Relaxed structures from a DFT study of a layer of atomic N on the Cu(100) surface; 10.2 N atoms/nm²

They can include metastable forms, forms that only their symmetry keeps from distorting, and reference structures, such as a clean host or a free molecule. Many lattices were held, and may come from another functional. Learned potentials proposed many of the starting structures, and made any amorphous part.

A slab (63 Cu and 6 N atoms), relaxed in rev-vdW-DF2 with the first 18 atoms held:
69
Lattice="7.6515 0 0 0 7.6515 0 0 0 24.3" pbc="T T F"
Cu 1.275 1.275 5.5
Cu 3.826 1.275 5.5
Cu 6.376 1.275 5.5
Cu 1.275 3.826 5.5
Cu 3.826 3.826 5.5
Cu 6.376 3.826 5.5
Cu 1.275 6.376 5.5
Cu 3.826 6.376 5.5
Cu 6.376 6.376 5.5
Cu 0 0 7.303
Cu 2.55 0 7.303
Cu 5.101 0 7.303
Cu 0 2.55 7.303
Cu 2.55 2.55 7.303
Cu 5.101 2.55 7.303
Cu 0 5.101 7.303
Cu 2.55 5.101 7.303
Cu 5.101 5.101 7.303
Cu 1.275 1.272 9.112
Cu 3.828 1.277 9.115
Cu 6.377 1.276 9.111
Cu 1.278 3.828 9.114
Cu 3.828 3.828 9.118
Cu 6.374 3.825 9.112
Cu 1.277 6.377 9.119
Cu 3.823 6.373 9.12
Cu 6.378 6.377 9.115
Cu 2.555 0.006 10.921
Cu 5.106 0.004 10.922
Cu 7.649 0.003 10.926
Cu 0 2.548 10.91
Cu 2.549 2.549 10.921
Cu 5.106 2.547 10.924
Cu 0.001 5.099 10.922
Cu 2.548 5.098 10.936
Cu 5.109 5.105 10.919
Cu 1.283 1.28 12.74
Cu 6.381 1.279 12.734
Cu 1.26 3.806 12.739
Cu 3.842 3.818 12.719
Cu 6.383 3.832 12.741
Cu 1.27 6.387 12.72
Cu 3.841 6.388 12.732
Cu 3.823 1.275 12.75
Cu 6.377 6.372 12.75
Cu 2.545 5.095 14.417
Cu 7.65 0.017 14.497
Cu 5.121 2.548 14.497
Cu 2.563 0.029 14.559
Cu 5.107 0.003 14.577
Cu 2.52 2.542 14.588
Cu 0.025 2.568 14.575
Cu 5.129 5.113 14.559
Cu 7.642 5.064 14.589
N 2.435 4.98 16.32
N 7.65 0.036 16.428
N 5.141 2.544 16.429
N 2.546 0.055 16.539
N 5.162 5.092 16.537
Cu 3.911 1.222 16.635
Cu 3.733 3.712 16.626
Cu 1.165 6.277 16.623
Cu 6.328 6.457 16.635
Cu 6.453 1.347 16.769
Cu 1.181 3.724 16.761
Cu 3.833 6.378 16.812
Cu 1.328 1.323 17.199
Cu 6.43 3.874 17.196
N 0.068 2.614 17.725

A slab (63 Cu and 6 N atoms), relaxed in rev-vdW-DF2 with the first 18 atoms held:
69
Lattice="7.6515 0 0 0 7.6515 0 0 0 24.3" pbc="T T F"
Cu 1.275 1.275 5.5
Cu 3.826 1.275 5.5
Cu 6.376 1.275 5.5
Cu 1.275 3.826 5.5
Cu 3.826 3.826 5.5
Cu 6.376 3.826 5.5
Cu 1.275 6.376 5.5
Cu 3.826 6.376 5.5
Cu 6.376 6.376 5.5
Cu 0 0 7.303
Cu 2.55 0 7.303
Cu 5.101 0 7.303
Cu 0 2.55 7.303
Cu 2.55 2.55 7.303
Cu 5.101 2.55 7.303
Cu 0 5.101 7.303
Cu 2.55 5.101 7.303
Cu 5.101 5.101 7.303
Cu 1.273 1.274 9.116
Cu 3.826 1.276 9.115
Cu 6.378 1.277 9.116
Cu 1.276 3.826 9.115
Cu 3.828 3.828 9.116
Cu 6.374 3.824 9.116
Cu 1.277 6.378 9.116
Cu 3.824 6.374 9.116
Cu 6.376 6.376 9.115
Cu 2.552 0.002 10.923
Cu 5.101 0 10.92
Cu 5.1 2.549 10.923
Cu 0.002 2.552 10.923
Cu 2.55 2.55 10.919
Cu 0 5.102 10.92
Cu 2.549 5.1 10.923
Cu 5.103 5.103 10.922
Cu 7.65 7.65 10.924
Cu 1.277 1.277 12.734
Cu 3.825 1.276 12.742
Cu 6.375 1.276 12.734
Cu 1.276 3.826 12.741
Cu 3.825 3.826 12.734
Cu 6.376 3.828 12.735
Cu 1.276 6.375 12.734
Cu 3.827 6.377 12.735
Cu 6.375 6.376 12.741
Cu 2.562 0.014 14.523
Cu 5.09 2.54 14.52
Cu 0.013 2.562 14.523
Cu 2.54 5.091 14.52
Cu 5.114 5.114 14.524
Cu 7.639 7.64 14.519
Cu 5.102 0.001 14.568
Cu 2.55 2.551 14.568
Cu 0 5.102 14.568
N 2.568 0.019 16.485
N 5.085 2.536 16.479
N 0.017 2.569 16.484
N 2.535 5.086 16.478
N 5.118 5.119 16.485
N 7.636 7.637 16.478
Cu 3.826 1.278 16.726
Cu 1.276 3.828 16.723
Cu 6.377 6.378 16.723
Cu 6.287 1.188 16.795
Cu 1.364 1.366 16.804
Cu 3.737 3.739 16.799
Cu 6.464 3.915 16.805
Cu 1.187 6.289 16.796
Cu 3.914 6.466 16.804

A slab (63 Cu and 6 N atoms), relaxed in rev-vdW-DF2 with the first 18 atoms held:
69
Lattice="7.6515 0 0 0 7.6515 0 0 0 24.3" pbc="T T F"
Cu 1.275 1.275 5.5
Cu 3.826 1.275 5.5
Cu 6.376 1.275 5.5
Cu 1.275 3.826 5.5
Cu 3.826 3.826 5.5
Cu 6.376 3.826 5.5
Cu 1.275 6.376 5.5
Cu 3.826 6.376 5.5
Cu 6.376 6.376 5.5
Cu 0 0 7.303
Cu 2.55 0 7.303
Cu 5.101 0 7.303
Cu 0 2.55 7.303
Cu 2.55 2.55 7.303
Cu 5.101 2.55 7.303
Cu 0 5.101 7.303
Cu 2.55 5.101 7.303
Cu 5.101 5.101 7.303
Cu 1.276 1.275 9.114
Cu 3.829 1.272 9.115
Cu 6.376 1.277 9.116
Cu 1.273 3.826 9.116
Cu 3.827 3.829 9.115
Cu 6.376 3.826 9.11
Cu 1.279 6.373 9.116
Cu 3.825 6.376 9.121
Cu 6.373 6.375 9.116
Cu 2.547 0.003 10.925
Cu 5.109 0.005 10.922
Cu -0.001 2.549 10.911
Cu 2.554 2.55 10.921
Cu 5.103 2.554 10.929
Cu 2.546 5.092 10.922
Cu 5.106 5.096 10.928
Cu 7.647 5.099 10.93
Cu 7.65 7.647 10.923
Cu 1.273 1.279 12.733
Cu 3.832 1.285 12.727
Cu 6.396 1.289 12.741
Cu 1.263 3.803 12.741
Cu 3.822 3.818 12.748
Cu 1.266 6.368 12.726
Cu 3.832 6.368 12.707
Cu 6.379 6.379 12.747
Cu 6.377 3.822 12.752
Cu 5.121 0.028 14.501
Cu 2.525 5.074 14.503
Cu 5.06 5.136 14.535
Cu 2.572 7.623 14.457
Cu 0.023 2.53 14.578
Cu 2.557 2.539 14.587
Cu 5.094 2.548 14.561
Cu 0.001 5.11 14.554
Cu 0.009 7.649 14.582
Cu 3.844 3.841 16.322
Cu 6.298 3.908 16.276
Cu 6.359 6.364 16.304
N 2.526 0.021 16.379
Cu 3.921 1.309 16.444
Cu 1.238 6.277 16.439
Cu 1.252 1.295 16.585
Cu 6.344 1.276 16.686
N 7.598 2.606 16.684
Cu 1.283 3.854 16.679
Cu 3.872 6.33 17.039
N 2.613 4.97 17.188
N 5.233 7.588 17.184
N 6.497 5.199 19.767
N 7.282 5.978 19.894

A slab (63 Cu and 6 N atoms), relaxed in rev-vdW-DF2 with the first 18 atoms held:
69
Lattice="7.6515 0 0 0 7.6515 0 0 0 24.3" pbc="T T F"
Cu 1.275 1.275 5.5
Cu 3.826 1.275 5.5
Cu 6.376 1.275 5.5
Cu 1.275 3.826 5.5
Cu 3.826 3.826 5.5
Cu 6.376 3.826 5.5
Cu 1.275 6.376 5.5
Cu 3.826 6.376 5.5
Cu 6.376 6.376 5.5
Cu 0 0 7.303
Cu 2.55 0 7.303
Cu 5.101 0 7.303
Cu 0 2.55 7.303
Cu 2.55 2.55 7.303
Cu 5.101 2.55 7.303
Cu 0 5.101 7.303
Cu 2.55 5.101 7.303
Cu 5.101 5.101 7.303
Cu 1.275 1.273 9.119
Cu 3.824 1.273 9.114
Cu 6.38 1.276 9.112
Cu 1.275 3.823 9.116
Cu 3.827 3.829 9.112
Cu 6.376 3.825 9.111
Cu 1.279 6.379 9.12
Cu 3.825 6.374 9.119
Cu 6.375 6.375 9.115
Cu 2.555 0.003 10.936
Cu 5.105 0.002 10.921
Cu -0.001 2.552 10.926
Cu 2.554 2.55 10.922
Cu 5.105 2.551 10.91
Cu 2.548 5.095 10.92
Cu 5.107 5.098 10.925
Cu 7.65 5.098 10.922
Cu 7.647 7.646 10.92
Cu 1.267 1.281 12.72
Cu 3.848 1.292 12.738
Cu 6.375 1.269 12.741
Cu 3.824 3.819 12.741
Cu 6.377 3.822 12.734
Cu 1.266 6.362 12.732
Cu 3.838 6.362 12.718
Cu 1.283 3.826 12.751
Cu 6.38 6.38 12.75
Cu 2.558 0.004 14.416
Cu 7.641 2.55 14.497
Cu 5.11 5.086 14.496
Cu 5.114 0.038 14.586
Cu 5.09 2.533 14.575
Cu 2.594 2.558 14.587
Cu 0.004 5.097 14.577
Cu 2.544 5.073 14.56
Cu 7.626 7.637 14.564
N 2.695 0.123 16.316
N 7.635 2.556 16.427
N 5.127 5.065 16.426
N 7.615 0.008 16.548
N 2.579 5.044 16.54
Cu 1.394 1.389 16.619
Cu 1.21 3.882 16.638
Cu 6.455 6.289 16.639
Cu 3.961 6.474 16.622
Cu 3.947 1.377 16.771
Cu 6.322 3.752 16.768
Cu 1.299 6.378 16.816
Cu 6.351 1.227 17.208
Cu 3.798 3.778 17.201
N 5.059 2.489 17.732

A slab (63 Cu and 6 N atoms), relaxed in rev-vdW-DF2 with the first 18 atoms held:
69
Lattice="7.6515 0 0 0 7.6515 0 0 0 24.3" pbc="T T F"
Cu 1.275 1.275 5.5
Cu 3.826 1.275 5.5
Cu 6.376 1.275 5.5
Cu 1.275 3.826 5.5
Cu 3.826 3.826 5.5
Cu 6.376 3.826 5.5
Cu 1.275 6.376 5.5
Cu 3.826 6.376 5.5
Cu 6.376 6.376 5.5
Cu 0 0 7.303
Cu 2.55 0 7.303
Cu 5.101 0 7.303
Cu 0 2.55 7.303
Cu 2.55 2.55 7.303
Cu 5.101 2.55 7.303
Cu 0 5.101 7.303
Cu 2.55 5.101 7.303
Cu 5.101 5.101 7.303
Cu 1.271 1.274 9.12
Cu 3.826 1.277 9.117
Cu 6.375 1.275 9.115
Cu 1.278 3.827 9.118
Cu 3.827 3.827 9.116
Cu 6.377 3.824 9.113
Cu 1.275 6.378 9.117
Cu 3.826 6.377 9.115
Cu 6.375 6.373 9.116
Cu 2.547 0.008 10.924
Cu 5.104 2.549 10.915
Cu 0 2.55 10.928
Cu 2.55 2.555 10.928
Cu 0.001 5.097 10.926
Cu 2.555 5.11 10.916
Cu 5.105 5.1 10.929
Cu 5.1 7.646 10.928
Cu 7.639 7.643 10.921
Cu 1.25 1.264 12.713
Cu 3.834 1.298 12.738
Cu 3.846 3.835 12.742
Cu 6.385 3.798 12.744
Cu 1.303 3.862 12.732
Cu 3.807 6.388 12.73
Cu 6.386 6.352 12.749
Cu 6.358 1.261 12.753
Cu 1.261 6.377 12.754
Cu 2.498 0.077 14.511
Cu 0.052 2.527 14.477
Cu 2.556 2.599 14.489
Cu 5.144 5.082 14.502
Cu 5.042 7.617 14.527
Cu 5.103 2.53 14.643
Cu 0.037 5.029 14.609
Cu 2.629 5.179 14.59
Cu 7.561 7.594 14.59
N 2.347 0.354 16.429
Cu 1.486 3.787 16.391
Cu 6.751 3.514 16.482
Cu 6.188 5.962 16.524
Cu 0.793 1.474 16.598
N 2.672 5.235 16.632
Cu 3.871 6.792 16.62
N 7.323 7.442 16.595
Cu 3.517 1.719 16.704
Cu 5.96 0.998 16.755
N 5.117 2.648 16.781
Cu 4.211 4.246 16.754
Cu 1.176 6.344 16.752
N 1.215 2.52 19.989
N 2.305 2.512 20.214

A slab (63 Cu and 6 N atoms), relaxed in rev-vdW-DF2 with the first 18 atoms held:
69
Lattice="7.6515 0 0 0 7.6515 0 0 0 24.3" pbc="T T F"
Cu 1.275 1.275 5.5
Cu 3.826 1.275 5.5
Cu 6.376 1.275 5.5
Cu 1.275 3.826 5.5
Cu 3.826 3.826 5.5
Cu 6.376 3.826 5.5
Cu 1.275 6.376 5.5
Cu 3.826 6.376 5.5
Cu 6.376 6.376 5.5
Cu 0 0 7.303
Cu 2.55 0 7.303
Cu 5.101 0 7.303
Cu 0 2.55 7.303
Cu 2.55 2.55 7.303
Cu 5.101 2.55 7.303
Cu 0 5.101 7.303
Cu 2.55 5.101 7.303
Cu 5.101 5.101 7.303
Cu 1.274 1.271 9.118
Cu 3.822 1.276 9.119
Cu 6.373 1.276 9.117
Cu 1.277 3.828 9.113
Cu 3.827 3.824 9.117
Cu 6.374 3.829 9.115
Cu 1.275 6.376 9.117
Cu 3.827 6.375 9.113
Cu 6.378 6.374 9.117
Cu 5.101 0.002 10.929
Cu -0.001 2.55 10.926
Cu 2.543 2.548 10.926
Cu 5.096 2.551 10.92
Cu 0.006 5.102 10.927
Cu 2.553 5.097 10.927
Cu 5.104 5.105 10.934
Cu 2.547 7.648 10.935
Cu 7.647 7.649 10.926
Cu 1.246 1.256 12.745
Cu 6.361 1.291 12.748
Cu 1.27 3.82 12.738
Cu 6.378 3.825 12.729
Cu 3.828 6.38 12.704
Cu 3.81 1.298 12.753
Cu 3.833 3.792 12.753
Cu 1.258 6.369 12.768
Cu 6.425 6.39 12.76
Cu 7.624 2.585 14.475
Cu 2.458 0.032 14.591
Cu 7.626 0.016 14.646
Cu 5.135 0.086 14.561
Cu 2.506 2.515 14.585
Cu 5.033 2.567 14.643
Cu 2.488 4.939 14.593
Cu 5.246 5.038 14.559
Cu 0.051 5.114 14.656
N 3.835 6.291 14.691
N 0.073 2.776 16.376
Cu 6.188 6.423 16.474
N 2.552 0.056 16.601
Cu 6.334 4.071 16.64
Cu 1.311 1.422 16.68
N 4.986 2.706 16.655
Cu 3.753 6.2 16.728
N 7.556 7.622 16.692
Cu 3.841 1.303 16.767
Cu 6.312 1.371 16.848
Cu 1.318 4.009 16.904
Cu 1.22 6.433 17.341
Cu 3.79 3.895 17.368
N 2.489 5.127 17.799

A slab (63 Cu and 6 N atoms), relaxed in rev-vdW-DF2 with the first 18 atoms held:
69
Lattice="7.6515 0 0 0 7.6515 0 0 0 24.3" pbc="T T F"
Cu 1.275 1.275 5.5
Cu 3.826 1.275 5.5
Cu 6.376 1.275 5.5
Cu 1.275 3.826 5.5
Cu 3.826 3.826 5.5
Cu 6.376 3.826 5.5
Cu 1.275 6.376 5.5
Cu 3.826 6.376 5.5
Cu 6.376 6.376 5.5
Cu 0 0 7.303
Cu 2.55 0 7.303
Cu 5.101 0 7.303
Cu 0 2.55 7.303
Cu 2.55 2.55 7.303
Cu 5.101 2.55 7.303
Cu 0 5.101 7.303
Cu 2.55 5.101 7.303
Cu 5.101 5.101 7.303
Cu 1.275 1.277 9.12
Cu 3.826 1.275 9.121
Cu 6.379 1.277 9.118
Cu 1.273 3.827 9.116
Cu 3.83 3.826 9.114
Cu 6.376 3.826 9.111
Cu 1.274 6.38 9.117
Cu 3.827 6.377 9.115
Cu 6.376 6.378 9.109
Cu 2.55 0.003 10.93
Cu 5.108 0.002 10.926
Cu 7.646 0.006 10.925
Cu -0.001 2.556 10.933
Cu 2.554 2.555 10.927
Cu 5.112 2.55 10.918
Cu 2.55 5.101 10.905
Cu 5.112 5.103 10.923
Cu 7.64 5.105 10.923
Cu 1.271 1.279 12.731
Cu 3.852 1.287 12.732
Cu 1.275 3.848 12.723
Cu 3.858 3.823 12.729
Cu 1.25 6.377 12.728
Cu 3.827 6.358 12.705
Cu 6.381 1.282 12.768
Cu 6.367 3.83 12.762
Cu 6.382 6.389 12.757
Cu 2.55 7.604 14.446
Cu 0.021 2.598 14.506
Cu 2.596 2.592 14.482
Cu 2.539 5.088 14.512
Cu 5.075 7.638 14.519
Cu 7.645 0.011 14.609
Cu 0.022 5.137 14.575
Cu 5.066 5.112 14.559
Cu 5.118 2.539 14.656
Cu 6.248 6.42 16.329
N 2.662 2.61 16.387
N 0.086 2.709 16.429
Cu 6.351 4.045 16.427
N 2.683 7.556 16.354
Cu 1.349 1.255 16.607
Cu 3.88 6.105 16.589
Cu 4.058 1.092 16.665
N 0.022 7.524 16.697
N 5.178 2.564 16.774
Cu 6.465 1.265 17.058
Cu 1.324 3.941 17.069
Cu 1.364 6.338 17.272
Cu 3.925 3.8 17.369
N 2.639 5.083 17.745

A slab (63 Cu and 6 N atoms), relaxed in rev-vdW-DF2 with the first 18 atoms held:
69
Lattice="7.6515 0 0 0 7.6515 0 0 0 24.3" pbc="T T F"
Cu 1.275 1.275 5.5
Cu 3.826 1.275 5.5
Cu 6.376 1.275 5.5
Cu 1.275 3.826 5.5
Cu 3.826 3.826 5.5
Cu 6.376 3.826 5.5
Cu 1.275 6.376 5.5
Cu 3.826 6.376 5.5
Cu 6.376 6.376 5.5
Cu 0 0 7.303
Cu 2.55 0 7.303
Cu 5.101 0 7.303
Cu 0 2.55 7.303
Cu 2.55 2.55 7.303
Cu 5.101 2.55 7.303
Cu 0 5.101 7.303
Cu 2.55 5.101 7.303
Cu 5.101 5.101 7.303
Cu 1.276 1.276 9.116
Cu 3.824 1.274 9.114
Cu 6.381 1.279 9.113
Cu 1.274 3.824 9.114
Cu 3.828 3.828 9.113
Cu 6.377 3.826 9.113
Cu 1.279 6.381 9.113
Cu 3.826 6.377 9.113
Cu 6.373 6.373 9.111
Cu 2.553 0.002 10.933
Cu 5.106 0 10.92
Cu 5.107 2.548 10.909
Cu 0.002 2.553 10.933
Cu 2.554 2.554 10.92
Cu 0 5.106 10.92
Cu 2.548 5.106 10.909
Cu 5.105 5.105 10.927
Cu 7.645 7.645 10.91
Cu 1.272 1.272 12.713
Cu 3.847 1.288 12.732
Cu 6.383 1.251 12.741
Cu 1.288 3.847 12.732
Cu 3.827 3.827 12.724
Cu 6.377 3.833 12.717
Cu 1.251 6.383 12.74
Cu 3.833 6.377 12.717
Cu 6.383 6.384 12.768
Cu 2.553 0.008 14.439
Cu 0.009 2.554 14.439
Cu 5.104 2.523 14.532
Cu 2.523 5.104 14.532
Cu 5.079 5.079 14.489
Cu 5.099 0.03 14.6
Cu 2.614 2.614 14.555
Cu 0.03 5.1 14.6
Cu 7.627 7.628 14.633
N 2.787 0.203 16.329
N 0.202 2.788 16.329
N 5.071 5.071 16.42
Cu 1.413 1.414 16.453
Cu 6.333 3.771 16.508
Cu 3.77 6.334 16.508
Cu 6.378 6.379 16.569
N 0.006 0.008 16.657
Cu 4.035 1.489 16.751
Cu 1.488 4.036 16.752
Cu 6.512 1.361 17.253
Cu 1.36 6.513 17.253
N 5.172 2.555 17.727
Cu 3.968 3.969 17.703
N 2.554 5.174 17.727

A slab (63 Cu and 6 N atoms), relaxed in rev-vdW-DF2 with the first 18 atoms held:
69
Lattice="7.6515 0 0 0 7.6515 0 0 0 24.3" pbc="T T F"
Cu 1.275 1.275 5.5
Cu 3.826 1.275 5.5
Cu 6.376 1.275 5.5
Cu 1.275 3.826 5.5
Cu 3.826 3.826 5.5
Cu 6.376 3.826 5.5
Cu 1.275 6.376 5.5
Cu 3.826 6.376 5.5
Cu 6.376 6.376 5.5
Cu 0 0 7.303
Cu 2.55 0 7.303
Cu 5.101 0 7.303
Cu 0 2.55 7.303
Cu 2.55 2.55 7.303
Cu 5.101 2.55 7.303
Cu 0 5.101 7.303
Cu 2.55 5.101 7.303
Cu 5.101 5.101 7.303
Cu 1.276 1.278 9.117
Cu 3.824 1.272 9.118
Cu 6.375 1.277 9.122
Cu 1.275 3.821 9.115
Cu 3.826 3.827 9.117
Cu 6.375 3.824 9.121
Cu 1.28 6.375 9.111
Cu 3.83 6.375 9.112
Cu 6.374 6.376 9.113
Cu 0.02 2.554 10.935
Cu 2.534 2.554 10.932
Cu 5.087 2.551 10.907
Cu 0.017 5.113 10.917
Cu 2.55 5.102 10.919
Cu 5.102 5.12 10.937
Cu 0.015 7.638 10.915
Cu 2.546 7.635 10.924
Cu 5.099 7.626 10.93
Cu 1.281 1.256 12.744
Cu 3.748 1.198 12.782
Cu 6.439 1.195 12.751
Cu 1.286 3.849 12.782
Cu 3.729 3.915 12.836
Cu 6.457 3.929 12.755
Cu 1.29 6.346 12.762
Cu 3.814 6.365 12.773
Cu 6.411 6.384 12.77
N 5.099 2.573 12.924
Cu 0.01 2.552 14.507
Cu 2.54 7.616 14.537
Cu 0.026 5.142 14.643
Cu 5.142 5.158 14.622
Cu 0.023 7.643 14.555
Cu 5.135 7.636 14.623
Cu 2.488 2.519 14.696
Cu 2.535 5.056 14.708
Cu 5.036 2.53 14.829
N 7.591 2.537 16.42
Cu 6.427 6.45 16.433
Cu 6.33 4.02 16.514
Cu 3.991 6.337 16.478
N 2.515 7.608 16.454
Cu 1.152 1.172 16.65
Cu 3.786 1.223 16.701
Cu 1.221 3.8 16.665
N 5.05 2.532 16.794
N 2.509 5.073 16.756
Cu 3.836 3.864 16.963
Cu 6.309 1.21 17.218
Cu 1.187 6.311 17.209
N 7.46 7.473 17.625

A slab (63 Cu and 6 N atoms), relaxed in rev-vdW-DF2 with the first 18 atoms held:
69
Lattice="7.6515 0 0 0 7.6515 0 0 0 24.3" pbc="T T F"
Cu 1.275 1.275 5.5
Cu 3.826 1.275 5.5
Cu 6.376 1.275 5.5
Cu 1.275 3.826 5.5
Cu 3.826 3.826 5.5
Cu 6.376 3.826 5.5
Cu 1.275 6.376 5.5
Cu 3.826 6.376 5.5
Cu 6.376 6.376 5.5
Cu 0 0 7.303
Cu 2.55 0 7.303
Cu 5.101 0 7.303
Cu 0 2.55 7.303
Cu 2.55 2.55 7.303
Cu 5.101 2.55 7.303
Cu 0 5.101 7.303
Cu 2.55 5.101 7.303
Cu 5.101 5.101 7.303
Cu 1.275 1.281 9.116
Cu 3.83 1.275 9.114
Cu 6.375 1.277 9.116
Cu 1.273 3.82 9.116
Cu 3.829 3.825 9.11
Cu 6.375 3.824 9.118
Cu 1.275 6.376 9.12
Cu 3.831 6.376 9.112
Cu 6.37 6.374 9.118
Cu 2.57 0.013 10.915
Cu 5.098 0 10.938
Cu 7.641 0.013 10.913
Cu 5.092 2.547 10.93
Cu 2.56 2.551 10.93
Cu 7.647 2.552 10.941
Cu 2.566 5.087 10.906
Cu 5.094 5.094 10.94
Cu 7.638 5.091 10.925
Cu 1.296 6.379 12.615
Cu 1.298 1.295 12.738
Cu 1.291 3.804 12.741
Cu 6.345 6.373 12.742
Cu 3.837 1.278 12.786
Cu 6.35 1.291 12.752
Cu 3.837 3.803 12.792
Cu 6.343 3.816 12.76
Cu 3.849 6.362 12.765
Cu 7.608 0.04 14.514
Cu 7.643 2.539 14.509
N 1.296 6.302 14.513
Cu 2.643 0.008 14.62
Cu 5.141 0.022 14.636
Cu 7.57 5.04 14.579
Cu 2.553 2.515 14.662
Cu 5.063 2.568 14.651
Cu 2.631 4.946 14.665
Cu 5.099 5.145 14.665
N 0.175 2.707 16.42
Cu 6.42 4.028 16.517
Cu 6.477 6.477 16.461
Cu 1.272 1.231 16.636
Cu 3.977 6.291 16.649
N 2.63 7.632 16.607
Cu 3.913 1.255 16.671
N 5.134 2.592 16.669
Cu 1.379 3.979 16.942
Cu 3.896 3.914 16.983
Cu 6.459 1.324 17.096
N 2.664 5.101 17.643
Cu 1.366 6.448 17.569
N 7.517 7.543 17.604

A slab (63 Cu and 6 N atoms), relaxed in rev-vdW-DF2 with the first 18 atoms held:
69
Lattice="7.6515 0 0 0 7.6515 0 0 0 24.3" pbc="T T F"
Cu 1.275 1.275 5.5
Cu 3.826 1.275 5.5
Cu 6.376 1.275 5.5
Cu 1.275 3.826 5.5
Cu 3.826 3.826 5.5
Cu 6.376 3.826 5.5
Cu 1.275 6.376 5.5
Cu 3.826 6.376 5.5
Cu 6.376 6.376 5.5
Cu 0 0 7.303
Cu 2.55 0 7.303
Cu 5.101 0 7.303
Cu 0 2.55 7.303
Cu 2.55 2.55 7.303
Cu 5.101 2.55 7.303
Cu 0 5.101 7.303
Cu 2.55 5.101 7.303
Cu 5.101 5.101 7.303
Cu 1.278 1.276 9.116
Cu 3.829 1.271 9.117
Cu 6.374 1.277 9.117
Cu 1.271 3.828 9.113
Cu 3.828 3.826 9.111
Cu 6.376 3.825 9.112
Cu 1.276 6.377 9.122
Cu 3.823 6.376 9.12
Cu 6.373 6.375 9.118
Cu 2.571 0.001 10.939
Cu 7.649 0.007 10.895
Cu 0 2.576 10.928
Cu 2.562 2.564 10.913
Cu 5.096 2.559 10.924
Cu 2.554 5.085 10.923
Cu 5.087 5.084 10.928
Cu 7.644 5.078 10.933
Cu 5.082 7.646 10.937
Cu 3.838 1.308 12.76
Cu 1.355 1.383 12.767
Cu 6.301 1.365 12.792
Cu 1.301 3.827 12.784
Cu 3.82 3.814 12.784
Cu 6.353 3.821 12.782
Cu 1.337 6.275 12.778
Cu 3.815 6.332 12.767
Cu 6.286 6.284 12.782
N 0.003 0.002 12.896
Cu 2.568 0.025 14.491
Cu 5.115 2.547 14.628
Cu 0.054 2.6 14.628
Cu 2.531 5.052 14.644
Cu 5.084 5.075 14.626
Cu 7.634 5.051 14.643
Cu 5.057 7.641 14.615
Cu 2.557 2.559 14.678
Cu 7.598 0.02 14.793
N 2.456 0.149 16.405
Cu 6.211 6.213 16.469
Cu 3.863 6.484 16.53
Cu 3.811 1.32 16.636
N 5.09 2.606 16.611
Cu 6.544 3.842 16.603
N 2.551 5.076 16.657
N 7.475 7.537 16.733
Cu 1.287 3.767 16.807
Cu 3.989 4.01 16.755
Cu 1.177 6.287 16.829
Cu 6.323 1.292 16.918
Cu 1.204 1.36 17.033
N 0.044 2.67 17.623

A slab (63 Cu and 6 N atoms), relaxed in rev-vdW-DF2 with the first 18 atoms held:
69
Lattice="7.6515 0 0 0 7.6515 0 0 0 24.3" pbc="T T F"
Cu 1.275 1.275 5.5
Cu 3.826 1.275 5.5
Cu 6.376 1.275 5.5
Cu 1.275 3.826 5.5
Cu 3.826 3.826 5.5
Cu 6.376 3.826 5.5
Cu 1.275 6.376 5.5
Cu 3.826 6.376 5.5
Cu 6.376 6.376 5.5
Cu 0 0 7.303
Cu 2.55 0 7.303
Cu 5.101 0 7.303
Cu 0 2.55 7.303
Cu 2.55 2.55 7.303
Cu 5.101 2.55 7.303
Cu 0 5.101 7.303
Cu 2.55 5.101 7.303
Cu 5.101 5.101 7.303
Cu 1.277 1.276 9.117
Cu 3.821 1.275 9.115
Cu 6.375 1.28 9.111
Cu 1.272 3.824 9.118
Cu 3.827 3.826 9.118
Cu 6.374 3.83 9.112
Cu 1.277 6.375 9.122
Cu 3.824 6.375 9.12
Cu 6.376 6.374 9.113
Cu 2.553 0.02 10.935
Cu 5.112 0.017 10.918
Cu 7.637 0.015 10.916
Cu 2.553 2.533 10.932
Cu 5.102 2.55 10.919
Cu 7.634 2.546 10.924
Cu 2.55 5.088 10.906
Cu 5.12 5.102 10.937
Cu 7.625 5.099 10.931
Cu 1.255 1.28 12.745
Cu 3.849 1.285 12.782
Cu 6.345 1.289 12.762
Cu 1.197 3.747 12.783
Cu 3.914 3.729 12.834
Cu 6.364 3.813 12.774
Cu 1.193 6.439 12.752
Cu 6.383 6.409 12.772
Cu 3.929 6.456 12.757
N 2.572 5.098 12.922
Cu 2.551 0.012 14.508
Cu 7.615 2.539 14.539
Cu 5.14 0.025 14.646
Cu 7.641 0.022 14.557
Cu 5.156 5.139 14.625
Cu 7.633 5.133 14.624
Cu 2.518 2.488 14.697
Cu 5.056 2.534 14.707
Cu 2.528 5.035 14.826
Cu 6.443 6.424 16.434
N 2.531 7.588 16.422
N 7.604 2.511 16.455
Cu 6.335 3.988 16.484
Cu 4.015 6.329 16.517
Cu 1.167 1.148 16.656
Cu 3.792 1.221 16.668
Cu 1.221 3.78 16.702
N 5.068 2.507 16.752
N 2.528 5.047 16.79
Cu 3.859 3.833 16.959
Cu 6.304 1.183 17.204
Cu 1.202 6.303 17.214
N 7.468 7.457 17.624
